Computed values

Zr3Ti2Ga3 (P63/mcm) by r2SCAN (remark: the magnetic order is undecided) → largest local moment 0.59 Bohr magnetons, saturation magnetization 0.14 T, unsigned degree of spin polarisation at E_F 46 %, lowest energy among non-FM spin configurations, referenced to FM 1 meV per magnetic atom
CuPS3 (P42/mnm) by r2SCAN → mean atomic volume 21.1 Å³/atom
Zr6MnBi2 (P-62m) by r2SCAN → density 8.30 g/cm^3, signed distance to the hull of all other phases (positive above) -25 meV atom⁻¹, E_coh 5.00 eV per atom, DOS(E_F) 0.55 per eV per atom
Y4GaS3 (I4/mmm, no. 139) by r2SCAN → heat of formation -1.93 eV per atom
koutekite (Cu5As2) by r2SCAN+rVV10, from the optical spectrum → Drude plasma frequency 4.87 eV
Mn2PdS4 (Fd-3m, no. 227) by r2SCAN → density 4.60 g/cm^3, signed distance to the hull of all other phases (positive above) 48 meV atom⁻¹, E_coh 3.94 eV per atom, DOS(E_F) 0.32 per eV per atom
α-SmB3O6 by r2SCAN (remark: 4f moments left out) → magnetization M 0.00 μB/atom
MgNi4O8 (R-3m, no. 166) by Boltzmann equation in r2SCAN+U → r2SCAN+U average phonon linewidth-to-frequency ratio at 300 K 0.6 %
MgCd2ZnTe4 (I-4, no. 82), temperature: 300, mass of: Cd, mass: 24.3 by Boltzmann equation in r2SCAN+rVV10, with Cd's mass set to 24.3 → Tr(κ_ph)/3 at T = 300 K from the phonon Boltzmann equation at the r2SCAN level, with one atomic species assigned a different mass 8.27 W/m-K, lattice thermal conductivity along the most conductive direction at 300 K (BTE, r2SCAN, atomic mass of one element changed) 8.43 W/m-K, r2SCAN BTE phonon thermal conductivity κ_ph in the direction of poorest heat conduction at 300 K, with one element assigned a different mass 7.95 W/m-K, lattice thermal conductivity anisotropy κ_max/κ_min at 300 K with one element's mass changed (BTE, r2SCAN) 1.06, mean phonon thermal conductivity of the isotopically pure crystal at 300 K from the Boltzmann transport equation in r2SCAN, with the mass of one element altered 8.48 W/m-K, mean phonon Γ/ω at 300 K (r2SCAN BTE, atomic mass of one species altered) 1.42 %
Cd4TeS3 (R3m, no. 160) by HSE06 → theoretical band gap E_g 0.66 eV
K2Sn2S5 (C2/c), (110) surface by r2SCAN+rVV10 → VBM depth below vacuum 5.38 eV
GdRhTe (F-43m, no. 216) by r2SCAN → density 9.19 g/cm^3, signed distance to the hull of all other phases (positive above) -39 meV atom⁻¹, E_coh 5.12 eV per atom
AgMg2GaS4 (I-42m) by ensemble Monte Carlo (on r2SCAN's valleys corrected by HSE06) → electron ⟨v⟩ over the first 50 nm travelled at F = 100 kV/cm 1.69 10⁷ cm/s, drift velocity of electrons in an electric field of 100 kV/cm 1.80 10⁷ cm/s
Bi4Te2Se (R-3m) by LDA → B_0 46 GPa
Au3In2Ga (Cmcm, no. 63) by r2SCAN → rigidity modulus 18 GPa, modulus of elasticity 51 GPa
Cs2In7Sb (101) surface (P-4m2, no. 115) by r2SCAN → surface formation energy 0.37 J/m^2
YMoO3 (Pnma, no. 62) by r2SCAN+U, at 300 K with vibrations → mean atomic volume at T = 300 K including lattice vibrations from r2SCAN with a Hubbard U correction 12.50 Å³/atom
Hf3Si2 (201) surface (P4/mbm, no. 127) by r2SCAN → surface formation energy 2.12 J/m^2
HfCo2B2 (I4/mmm, no. 139) by r2SCAN → mean atomic volume 10.0 Å³/atom
K2SeS2 (Cmc21) by r2SCAN+rVV10 (remark: without LO-TO splitting) → highest phonon wavenumber at q = 0 (without LO–TO splitting) 375 cm⁻¹
Cd3(TeO3)2Cl2 (C2/m, no. 12) by DD-r2SCANH with spin-orbit coupling → theoretical band gap E_g 5.15 eV
CdI2-type GeI2 (P-3m1) by MPB, on r2SCAN with the gap of HSE06 → smallest centre-to-centre separation of a waveguide pair at λ = 1310 nm 1067 nm
AlB2 (P6/mmm, no. 191) by r2SCAN+rVV10 → mean atomic volume 8.4 Å³/atom
Pr2Pt2In (P4/mbm) by PBEsol → density 11.13 g/cm^3, signed distance to the hull of all other phases (positive above) 35 meV atom⁻¹, DOS(E_F) 0.63 per eV per atom